PET-OMat-S (machine-learned potential) run on InGa2P2As [Imm2] finished: bulk modulus B0 = 64 GPa